crystal, space group, functional, density of states within about 0.2 eV of the Fermi energy [states/eV per atom]
InPbTe2, #123, HSE, 0.315